* a free-standing (110) film of 8 cation layers cut from polar orthorhombic (Pca21) Hf0.5Zr0.5O2, polar axis c, Hf and Zr in alternate planes, with 3 × (O added as a peroxide) on each face per 37 Å² cell: r²SCAN+rVV10 (remark: not checked against measurements) specific surface energy (mean of both faces, relative to the crystal and free O2 at 0 K) 2.50 J m⁻², energy measured from the monoclinic (P21/c) bulk and a reservoir of free O2 at 0 K 756.5 meV per cation, energy of the uncleaved crystal above the bulk monoclinic phase (space group P21/c) 39.3 meV per cation, energy of the peroxide-bearing film minus that of the bare film and the O2 consumed, per added O 0.409 eV, absolute difference in E_vac between the top and bottom surfaces 0.40 eV, ionisation energy minus that of the adsorbate-free film (taken from the bulk valence band edge, mean of both sides) 2.79 eV
* clean Ru(0001) surface, tetrakis(dimethylamido)hafnium adsorbed on a full inhibitor layer of trimethylamine (bound by NMe3 → C3H8N* + ½ H2; 3.2 per nm²), 1.57 nm² cell, gas at 10 Pa: transition-state theory on rev-vdW-DF2//r²SCAN+rVV10 (remark: not checked against measurements; with estimated vibrations) log10 of the equilibrium fractional coverage of the molecular (non-dissociated) precursor state at 250 °C, ignoring its reactions -9.6
* bare Si(100) slab with p(2×2) dimer buckling, C atom (bonded to 2 O and C, and to Si of the surface) of intact adsorbed EtCOOH, coverage 0.85 per nm²: r²SCAN ΔSCF on r²SCAN+rVV10 geometries (remark: not checked against measurements) core-level C 1s binding-energy shift (relative to C bonded to 2 O and C in gaseous EtCOOH) -3.36 eV, initial-state part of the C 1s shift (relative to C bonded to 2 O and C in gaseous EtCOOH) 0.01 eV, final-state (screening) part of the C 1s shift (relative to C bonded to 2 O and C in gaseous EtCOOH) -3.37 eV
* InGaZnO4 (amorphous, low density, 5.24 g/cm³), In atom (neighbours O at 2.01, 2.05 and 2.08 Å; nearest metal In at 3.11 Å; 1.6 Å from the defect) at an O vacancy (charge +1; the missing O was bonded to 3 In and 1 Zn; nearest metals In at 1.6 Å, In at 2.0 Å, In at 2.8 Å, Zn at 2.8 Å and Zn at 3.3 Å): HSE06 on r²SCAN geometries (remark: a learned potential made the glass; this form is never the stable one in HSE06) integrated s spin density within the atom's PAW sphere 0.053 electrons, p spin population ρp inside the atom's PAW sphere 0.067 electrons, d-projected spin population within the atomic PAW sphere 0.016 electrons